According to optB88-vdW//rev-vdW-DF2, C2H6 adsorbed on Si-terminated TiSi(210) (axes b < c < a) (remark: the same calculation in rev-vdW-DF2 missed its lab check on binding energies) has a harmonic Gibbs free energy of adsorption at 10 Pa and 200 °C of 0.65 eV, a harmonic Gibbs free energy of adsorption at 10 Pa and 300 °C of 0.86 eV and a harmonic Gibbs free energy of adsorption at 10 Pa and 400 °C of 1.06 eV. At the harmonic transition-state theory on rev-vdW-DF2 level, cyclo[CH2CH2CH2CHCH]* → cyclo[CH2CH2CHCHCH]* + H* on Si-terminated tetragonal MoSi2(112) (remark: this method missed its lab check on barriers; the surface itself rearranges) shows a log10 of the site-normalized backward rate constant in s⁻¹ at unit coverages, 300 °C of 6.5. According to a mean-field microkinetic model on rev-vdW-DF2 (worse than guessing on published processes), thermal ALD of Mo on Mo(110) using Mo(CH2CHCH2)4 and N2O (doses: 10 Pa for 2 s then 100 Pa for 10 s, with 5 s purges) (remark: this model missed its lab check; the precursor already loosens a ligand as it lands; the model has no sink for the precursor's carbon, so any that stays limits growth; saturation is unsure, as dense layers rebuild the surface; self-limited growth) has a net Mo atom uptake per ALD cycle at 400 °C of 1.1 atoms/nm². At the r2SCAN+rVV10//rev-vdW-DF2 level, the reaction MoOCl4* + H* → MoOCl3* + HCl* on Mo/N-terminated β-Mo2N(001) (remark: this method puts whole depositions too far uphill) shows a ΔE of reaction with adsorbates at infinite separation of 1.09 eV. At the optB88-vdW//rev-vdW-DF2 level, CH3CH(CH3)OH* → CH3CH(CH2)OH* + H* on Ru(0001) (remark: not checked against measurements) shows a ΔE of reaction with adsorbates at infinite separation of -0.09 eV. At the DFT-r2SCAN level, interstitial O in amorphous In-Ga oxide (In:Ga = 3:1) (charge -1, with O bonded to In at 2.18 Å, In at 2.31 Å, In at 2.37 Å) (remark: a learned potential made the glass) shows a net Bader charge of that oxygen atom of -0.86 e. At the ωB97X-D3(BJ) level, gaseous SnH2(OH)2⁻ (doublet, anion of: dihydridodihydroxotin) shows a minimum spin population (Hirshfeld) of a terminal hydrogen atom bound to the central tin of 0.03, a highest Hirshfeld spin population ρ_spin of an individual monatomic H ligand on the central Sn of 0.18, a min. Hirshfeld spin pop. per OH ligand of 0.01 and a maximum spin population on an individual hydroxide ligand from Hirshfeld analysis of 0.19. At the r2SCAN+rVV10 on r2SCAN geometries level, Ru interstitial in a-Si4O5N2 (q = +3, midgap Fermi level, mean over the most stable site in each supercell) (remark: not checked against measurements; a learned potential made the glass) shows an insertion energy relative to bulk Ru of 8.35 eV and a formation energy with μ_Ru set to the energy of an isolated Ru atom of 1.68 eV. At the ωB97X-D3(BJ) level, gaseous GaCl⁺ (doublet, cation of: gallium monochloride) shows a stockholder (Hirshfeld) charge on Ga of 0.94 e, a stockholder (Hirshfeld) charge on Cl of 0.06 e, a Hirshfeld spin population ρ_spin(Ga) of 0.73 and a Hirshfeld spin population ρ_spin(Cl) of 0.27. According to DFT-r2SCAN, an O vacancy holding one H in amorphous In-Ga-Zn oxide (In:Ga:Zn = 1:1:4) (charge 0, with H bonded to Ga at 1.68 Å, Zn at 1.75 Å, and 2.78 Å from the nearest O) (remark: a learned potential made the glass) has a net Bader charge of H of -0.47 e. At the HSE06 on r2SCAN geometries level, an O atom (bonded to 2 In and 1 Zn at 1.91 to 2.11 Å) in amorphous InGaZnO4 (defect-free, quenched sample 4) (remark: such values missed their lab check; a learned potential made the glass) shows a nuclear quadrupole coupling constant C_Q of ¹⁷O of 3.54 MHz. According to ωB97M-V without VV10//ωB97X-D3(BJ), gaseous Ti(OMe)3(SMe) (name: (methanethiolato)trimethoxotitanium) has a net dipole moment of 2.58 D. According to collision-limit rate theory on ωB97M-V//ωB97X-D3(BJ), the gas-phase ligand exchange Ti(N(CH3)2)4 + AlH(CH3)2 → TiH(N(CH3)2)3 + Al(N(CH3)2)(CH3)2 (remark: not checked against measurements; no saddle was found, and the real rate may be far lower) has a log10 of an upper limit on the reaction probability per collision at 100 °C in the high-pressure limit of -0.2, a log10 of an upper limit on the reaction probability per collision at 200 °C in the high-pressure limit of -0.2, a log10 of an upper limit on the reaction probability per collision at 300 °C in the high-pressure limit of -0.2 and a log10 of an upper limit on the reaction probability per collision at 400 °C in the high-pressure limit of -0.2. At the DFT (LDA) level, TiO2 (rutile) ((110) film strained 50% of the way to the lattice of RuO2, space group Cmm2, the ideal rutile cell's axes a ≤ b, single domain at 0 K and fixed strain) (remark: the same calculation in r2SCAN+rVV10 missed its lab check; functionals disagree on how polar it is; the cell is polar, so this may be a frozen ferroelectric's response; undoped rutile TiO2 comes out much too soft) shows a static relative permittivity εr (lowest principal value) of 211, an intermediate principal value of the static permittivity tensor of 384 and a static dielectric constant κ along the highest-permittivity principal axis of 1230. According to transition-state theory on HSE06-D3(BJ)//r2SCAN+rVV10, the reaction [C4H10O3P]* + Mo(PhEt)2 → [C4H10O3P]Mo(PhEt)* + PhEt (Mo(PhEt)2 = bis(ethylbenzene)molybdenum) at a full inhibitor layer of butylphosphonic acid (bound by BuPO3H2 + OH* → PC4H10O3* + H2O; 5.4 per nm²) on amorphous Al2O3 surface with an OH density of 7.2 nm⁻² (cell footprint 1.11 nm², gas pressure set to 10 Pa) (remark: not checked against measurements; from a constrained structure, not a true saddle; one patch of a glass that a learned potential made; the constraint may raise the top; the reference layer relaxed to a lower form; the slab has a lower form; with estimated vibrations) has a log10 of the reactive sticking coefficient at 250 °C of -38.6. According to DFT-PBEsol, Be-Ti co-doped wurtzite AlN with 16.7% Be and 16.7% Ti on the cation sites (cell and ions relaxed to zero stress, single Al32Be8Ti8N48 SQS cell) (remark: the same calculation in r2SCAN+rVV10 missed its lab check) has a piezoelectric coupling coefficient kt^2 of 16.5 %. At the scalar-relativistic r2SCAN level, an isolated neutral La–Ta atom pair (energies in the center-of-mass system, collision at zero impact parameter, lowest state found) (remark: not checked against measurements; r2SCAN's free La atom has a configuration that isn't the lowest in CCSD(T); lacks spin-orbit coupling, which matters here) shows an apsis of the collision at 1 eV of 1.903 Å, an apsis of the collision at 3 eV of 1.835 Å, an apsis of the collision at 10 eV of 1.693 Å, an apsis of the collision at 30 eV of 1.504 Å, an apsis of the collision at 100 eV of 1.246 Å and an apsis of the collision at 300 eV of 1.001 Å. According to DFT-r2SCAN, tantalum substituting for hafnium (Ta(Hf)) in baddeleyite-type hafnium oxide (global-minimum configuration found for each charge state) (remark: the supercell may bias an open shell's anisotropy; not checked against measurements) has a lowest principal value of the defect elastic dipole, q = -1, Fermi energy at the valence-band maximum (expansion positive) of -1.7 eV, a middle of the three eigenvalues of the elastic dipole P, charge state q = -1, Fermi level pinned at the VBM, P > 0 for expansion of -0.6 eV and a largest principal value of the elastic dipole tensor in charge state -1 with the Fermi level at the VBM (positive for lattice expansion) of 6.0 eV. According to dielectric-dependent range-separated hybrid r2SCAN, Pb on Sn's site in free-standing monolayer 1T-SnS2 (remark: the defect holds the carrier little better than the perfect sheet does; one charge is never the lowest in HSE06 (negative U); such values missed their lab check) has a transition level ε(1+/0) measured from the VBM of 0.22 eV, a donor ionization energy (1+/0) of 3.36 eV and a position of the +1/0 defect transition level relative to E_vac of -7.80 eV. At the RPBE ΔSCF on r2SCAN+rVV10 geometries level, a surface Al atom (bonded to 3 Al, and to 2 O of the adsorbate; 0.9 Å above the adsorbate-free surface's top heavy atom) beside the adsorbed product of the step MoO2Cl2 → MoOCl2* + O* on bare Al(111) surface (surface coverage 0.91 nm⁻²) (remark: its lab check passed, but had no case like this; the product may have lower forms) shows an EB(Al 2p3/2) (EF = 0, calibrated to one experimental line) of 73.54 eV and an Al 2p3/2 binding energy shift relative to the substrate peak of 0.89 eV. At the HISS level, Fe_Ga with added H near the a-Al2O3/a-InGaZnO4 interface (2.3 Å into the a-InGaZnO4 from interface 1) (remark: one site in one model; not checked against measurements) shows a detachment energy of hydrogen as a free atom, with the charge state staying at +2 of 5.92 eV, a detachment energy of hydrogen as a free atom, with the charge state staying at +1 of 5.28 eV, a detachment energy of hydrogen as a free atom, with the charge state staying at 0 of 3.39 eV, a binding energy of H relative to a free H atom (positive if bound), Fermi level at the VBM of amorphous InGaZnO4 of 5.92 eV, an energy released on binding a free H atom, with the Fermi level at mid-gap of amorphous InGaZnO4 of 4.86 eV and a dissociation energy for release of a free H atom, EF = E_CBM of a-InGaZnO4 of 3.39 eV. At the DFT-PBEsol level, the band of the Si-N stretch of NH2 bonded to Si (mixed with the motion of the slab's own bonds; one mode per cell) at the reacting site after the step N-H* + SiMe3(NMe2) → N-SiMe2(NMe2)* + CH4 on β-Si3N4(0001) functionalized with NH2 at 6.0/nm² and NH at 6.0/nm² (cell covering 1.5 square nanometres) (remark: not checked against measurements; the product may have lower forms; rough, from few k-points) shows an IR intensity per cell summed over both in-plane directions of 210 km/mol. According to DFT-PBEsol, orthorhombic AuMg2 in No. 62 (r2SCAN-relaxed structure, b < a < c) has a specific Sharvin conductance, (001) plane of 0.716 ×10¹⁵ S/m², a specific Sharvin conductance, (100) plane of 0.662 ×10¹⁵ S/m², a specific Sharvin conductance, (010) plane of 0.696 ×10¹⁵ S/m², a specific Sharvin conductance, (110) plane of 0.719 ×10¹⁵ S/m², a specific Sharvin conductance, (101) plane of 0.658 ×10¹⁵ S/m² and a specific Sharvin conductance, (011) plane of 0.723 ×10¹⁵ S/m². According to PBE0-D3(BJ)/SMD//B3LYP-D4 with 12 explicit outer waters, the acid dissociation [Ru(C3H4N2)(H2O)5]²⁺ ⇌ [Ru(C3H4N2)(OH)(H2O)4]⁺ + H⁺ in water (ligand, in any protonation state: imidazole) (remark: the same calculation in ωB97M-V/SMD missed its lab check; the method's mean absolute error on like measurements is 2.2 log units) has a pK_a at 25 °C of 5.6. According to DFT-r2SCAN, the H-doped Σ13 (431)[-111] symmetric tilt GB in fcc Cu (solute in interstitial positions, 3.07 per nm² of boundary area) (remark: the solute changed the boundary's structure) has a nearest-neighbor H-Cu distance (shortest) of 1.72 Å, a q_Bader(H solute) of -0.26 e and a normal expansion relative to the clean grain boundary of 0.10 Å. At the optB86b-vdW level, a 3-layer WSe2 structure ordered AbA, CaC, AcA from bottom to top (sites labeled bottom to top, uppercase for anions and lowercase for cations) (remark: not checked against measurements) shows a valence band edge referenced to the upper vacuum level of -5.091 eV and an EC − E_vac,top of -3.913 eV. At the r2SCAN+rVV10 on rev-vdW-DF2 geometries level, an ordered monolayer of the thiol C8H18S (R-SH → RS* + H*, R = octyl, H* on a surface anion) on bare rutile TiO2(110) (Γ = 3.49 molecules nm⁻², 2/cell) (remark: not checked against measurements; sensitive to the slab's thickness; protons moved, so the layer isn't quite the equation's product) shows a SAM formation energy per molecule vs the unfunctionalized surface and gas-phase precursor (negative if exothermic) of -1.54 eV. At the DD-r2SCAN + one-dimensional multiphonon theory with HSE06 coupling level, a vacancy–fluorine defect pair (V(Si)–F(i)) in zincblende Si0.5Ge0.5 (ordered-alloy cell, N↑ − N↓ equivalent to 1 μB with defect charge 0 and 2 μB with defect charge -1) (remark: the same atoms are lower as another defect; the spin is unsure; the carrier changes its orbital on the way; from an extrapolated curve; other routes probably dominate; such values missed their lab check badly, and real capture can be far faster) shows a direct NMP electron capture cross section, 300 K, charge state 0 of 6.4e-20 cm² and a σp (direct multiphonon, 300 K, q = -1) of 1.3e-19 cm². At the PBE0-D3(BJ) level, the gas-phase reaction Zn(N(CH3)2)(C2H5) → ZnH(N(CH3)2) + C2H4 (remark: the same calculation in ωB97M-V missed its lab check on main-group barriers) shows an activation enthalpy ΔH‡ at 298 K, one step of 197.5 kJ mol⁻¹ and an activation entropy of an individual reaction step at 298 K and 1 bar of -26 J/(mol K). At the rev-vdW-DF2 level, CH4 on the Al/Rh-terminated (110) surface of RhAl (remark: this method missed its lab check on binding energies) shows a harmonic Gibbs free energy of adsorption at 10 Pa and 200 °C of 0.66 eV, a harmonic Gibbs free energy of adsorption at 10 Pa and 300 °C of 0.81 eV and a harmonic Gibbs free energy of adsorption at 10 Pa and 400 °C of 0.96 eV. At the DFT-r2SCAN level, wurtzite GaN with Sr on 8.33% of the cation sites and Si on 8.33% of the cation sites (stress-free, one quasi-random Ga40Sr4Si4N48 cell) (remark: not checked against measurements) shows a static dielectric constant in the c-plane, strain-clamped of 10.57 and a c-axis static dielectric constant, strain-clamped of 12.22. At the r2SCAN ΔSCF on r2SCAN+rVV10 geometries level, a Co atom (in a molecule with no bond to the surface; bonded to 7 C) of intact adsorbed CoCp(CO)2 on amorphous SiO2 with 4.1 OH per nm² (coverage 0.69 per nm²) (remark: its lab check passed, but had no case like this; one small patch, and a learned potential made the glass; the surface is metastable, as it has a lower form; its calibration, in a metal, may not carry over; less sure for a transition metal in a compound) shows a BE(Co 2p3/2) relative to E_vac of the surface prior to adsorption (single-line experimental calibration) of 786.28 eV.